{"formula": "CaCoSi2O6", "sg": "C2/c", "xc": "r2SCAN+U", "upper limit of the phonon spectrum [cm⁻¹]": 1143, "frequency of the highest longitudinal optical (LO) mode at the Γ point [cm⁻¹]": 1118, "average phonon wavenumber [cm⁻¹]": 462, "θ_D (from mean phonon frequency) [K]": 886, "largest phonon band gap [cm⁻¹]": 156, "phonon zero-point energy E_ZP [meV/atom]": 85.9}
{"formula": "Fe6Si2B", "sg": "P-62m, No. 189", "xc": "DFT-r2SCAN", "upper limit of the phonon spectrum [cm⁻¹]": 616, "average phonon wavenumber [cm⁻¹]": 277, "θ_D (from mean phonon frequency) [K]": 532, "largest phonon band gap [cm⁻¹]": 126, "phonon zero-point energy E_ZP [meV/atom]": 51.5, "constant-volume specific heat (Cv, 298 K) [J g⁻¹ K⁻¹]": 0.474}
{"formula": "La2Fe2O3S2", "sg": "I4/mmm, No. 139", "xc": "DFT-r2SCAN", "upper limit of the phonon spectrum [cm⁻¹]": 551, "average phonon wavenumber [cm⁻¹]": 234, "θ_D (from mean phonon frequency) [K]": 449, "largest phonon band gap [cm⁻¹]": 0, "phonon zero-point energy E_ZP [meV/atom]": 43.6, "constant-volume specific heat (Cv, 298 K) [J g⁻¹ K⁻¹]": 0.394}
{"formula": "Eu2Sn2O7", "sg": "Fd-3m, No. 227", "xc": "DFT-r2SCAN", "upper limit of the phonon spectrum [cm⁻¹]": 742, "average phonon wavenumber [cm⁻¹]": 333, "θ_D (from mean phonon frequency) [K]": 638, "largest phonon band gap [cm⁻¹]": 44, "phonon zero-point energy E_ZP [meV/atom]": 61.9, "constant-volume specific heat (Cv, 298 K) [J g⁻¹ K⁻¹]": 0.331}
{"formula": "AgGaCr4S8", "sg": "F-43m, No. 216", "xc": "DFT-r2SCAN", "upper limit of the phonon spectrum [cm⁻¹]": 402, "average phonon wavenumber [cm⁻¹]": 244, "θ_D (from mean phonon frequency) [K]": 468, "largest phonon band gap [cm⁻¹]": 0, "phonon zero-point energy E_ZP [meV/atom]": 45.3, "constant-volume specific heat (Cv, 298 K) [J g⁻¹ K⁻¹]": 0.479}
{"formula": "chalcopyrite BeSiN2", "xc": "DFT-r2SCAN", "upper limit of the phonon spectrum [cm⁻¹]": 1101, "frequency of the highest longitudinal optical (LO) mode at the Γ point [cm⁻¹]": 1101, "average phonon wavenumber [cm⁻¹]": 635, "θ_D (from mean phonon frequency) [K]": 1218, "largest phonon band gap [cm⁻¹]": 0, "phonon zero-point energy E_ZP [meV/atom]": 118.1}
{"formula": "KNaS", "sg": "Pnma, No. 62", "xc": "DFT-r2SCAN", "upper limit of the phonon spectrum [cm⁻¹]": 278, "frequency of the highest longitudinal optical (LO) mode at the Γ point [cm⁻¹]": 278, "average phonon wavenumber [cm⁻¹]": 151, "θ_D (from mean phonon frequency) [K]": 289, "largest phonon band gap [cm⁻¹]": 0, "phonon zero-point energy E_ZP [meV/atom]": 28.1}
{"formula": "MgNiW2O8", "sg": "P1, No. 1", "xc": "r2SCAN+U", "upper limit of the phonon spectrum [cm⁻¹]": 984, "frequency of the highest longitudinal optical (LO) mode at the Γ point [cm⁻¹]": 984, "average phonon wavenumber [cm⁻¹]": 403, "θ_D (from mean phonon frequency) [K]": 773, "largest phonon band gap [cm⁻¹]": 38, "phonon zero-point energy E_ZP [meV/atom]": 75.0}
{"formula": "MnSnF6", "sg": "R-3, No. 148", "xc": "r2SCAN+U", "upper limit of the phonon spectrum [cm⁻¹]": 630, "frequency of the highest longitudinal optical (LO) mode at the Γ point [cm⁻¹]": 630, "average phonon wavenumber [cm⁻¹]": 272, "θ_D (from mean phonon frequency) [K]": 522, "largest phonon band gap [cm⁻¹]": 117, "phonon zero-point energy E_ZP [meV/atom]": 50.6}
{"formula": "LaSbO4", "sg": "C2/c, No. 15", "xc": "DFT-r2SCAN", "upper limit of the phonon spectrum [cm⁻¹]": 734, "frequency of the highest longitudinal optical (LO) mode at the Γ point [cm⁻¹]": 734, "average phonon wavenumber [cm⁻¹]": 346, "θ_D (from mean phonon frequency) [K]": 663, "largest phonon band gap [cm⁻¹]": 7, "phonon zero-point energy E_ZP [meV/atom]": 64.3}
{"formula": "Ca2H3Br", "sg": "P-3m1, No. 164", "xc": "DFT-r2SCAN", "upper limit of the phonon spectrum [cm⁻¹]": 1149, "frequency of the highest longitudinal optical (LO) mode at the Γ point [cm⁻¹]": 1149, "average phonon wavenumber [cm⁻¹]": 510, "θ_D (from mean phonon frequency) [K]": 978, "largest phonon band gap [cm⁻¹]": 225, "phonon zero-point energy E_ZP [meV/atom]": 94.8}
{"formula": "SrMn2CrF8", "sg": "Cmmm, No. 65", "xc": "r2SCAN+U", "upper limit of the phonon spectrum [cm⁻¹]": 521, "frequency of the highest longitudinal optical (LO) mode at the Γ point [cm⁻¹]": 521}
{"formula": "ordered BaTe0.2S0.8", "sg": "C2/m, No. 12", "xc": "r2SCAN+rVV10", "upper limit of the phonon spectrum [cm⁻¹]": 242, "frequency of the highest longitudinal optical (LO) mode at the Γ point [cm⁻¹]": 242, "average phonon wavenumber [cm⁻¹]": 121, "θ_D (from mean phonon frequency) [K]": 232, "largest phonon band gap [cm⁻¹]": 11, "phonon zero-point energy E_ZP [meV/atom]": 22.5}
{"formula": "Ba3EuTa2O9", "sg": "P-3m1", "xc": "DFT-r2SCAN", "remark": "has imaginary modes; may be too low, without LO-TO splitting", "upper limit of the phonon spectrum [cm⁻¹]": 803}
{"formula": "Mn2CoGe", "sg": "Imm2, No. 44", "xc": "DFT-r2SCAN", "upper limit of the phonon spectrum [cm⁻¹]": 285, "average phonon wavenumber [cm⁻¹]": 179, "θ_D (from mean phonon frequency) [K]": 343, "largest phonon band gap [cm⁻¹]": 0, "phonon zero-point energy E_ZP [meV/atom]": 33.3, "constant-volume specific heat (Cv, 298 K) [J g⁻¹ K⁻¹]": 0.386}
{"formula": "Mg2Si2As3P", "sg": "C2, No. 5", "xc": "DFT-r2SCAN", "upper limit of the phonon spectrum [cm⁻¹]": 475, "frequency of the highest longitudinal optical (LO) mode at the Γ point [cm⁻¹]": 475, "average phonon wavenumber [cm⁻¹]": 245, "θ_D (from mean phonon frequency) [K]": 470, "largest phonon band gap [cm⁻¹]": 27, "phonon zero-point energy E_ZP [meV/atom]": 45.6}